Computed values

Compound & System & Theory & Remark & Result \\
\hline
amorphous indium gallium zinc oxide with an atomic ratio of In:Ga:Zn = 1:4:1 & O atom (neighbours Ga at 1.84 Å (which has 4 O), Ga at 1.89 Å (4 O), Zn at 1.96 Å (4 O)), melt-quench model no. 7, without defects, 1 eV smearing, energy calibration from the experimental ZnO peak position & LAK with a full core hole on r2SCAN geometries & such values missed their lab check; a learned potential made the glass & onset of the O K-edge absorption (where the cross-section reaches 0.25 Mb) 532.41 eV; centroid of the O K-edge absorption (over 528 to 548 eV) 538.57 eV; peak energy of the O K-edge absorption (1st of 4 peaks) 534.3 eV; peak energy of the O K-edge absorption (2nd of 4 peaks) 536.1 eV; peak energy of the O K-edge absorption (3rd of 4 peaks) 537.9 eV; peak energy of the O K-edge absorption (4th of 4 peaks) 542.9 eV \\
Zn-doped Σ9 (114)[1$\bar{1}$0] symmetric tilt grain boundary in bcc W & solute on the W site 1.3 Å away from the interface plane, boundary area of 0.85 nm² per solute atom & DFT (r2SCAN) & this method missed its lab check & segregation energy from a substitutional site in bulk W (negative if bound) -0.50 eV \\